First-principles data

## diamond cubic Si, substitutional Y, charge 0, spin 1/2, about C1 symmetry, nucleus: Si with 4 Si at 2.35 to 2.36 Å, 5.33 Å from the atom with the most spin
PBEsol on HSE06 geometries results
remark: sensitive to the k-mesh
N↑ − N↓ in the atom's Voronoi cell: 0.015 electrons

## 4H-SiC in P6_3mc, vacancy–Ti defect pair (V_C–Ti_Si), 4H polytype, charge +1, spin 1/2, on the hexagonal site of C and the quasi-cubic site of Si, about Cs symmetry, nucleus: Si with 3 C at 1.86 to 1.87 Å, 2.82 Å from the atom with the most spin
PBEsol on HSE06 geometries results
N↑ − N↓ in the atom's Voronoi cell: 0.162 electrons

## beta-Si3N4 in P63/m, Ti on Si's site next to interstitial H, charge 0, spin 1/2, about Cs symmetry, nucleus: Si with 4 N at 1.67 to 1.74 Å, 3.2 Å from the atom with the most spin
r2SCAN on HSE06 geometries results
N↑ − N↓ in the atom's Voronoi cell: 0.008 electrons

## α-quartz SiO2, vacancy–F defect pair (V_O–F_O), charge 0, spin 1/2, about C1 symmetry, nucleus: F with 1 Si at 1.59 Å, part of the defect, 2.83 Å from the atom with the most spin
r2SCAN on HSE06 geometries results
N↑ − N↓ in the atom's Voronoi cell: 0.013 electrons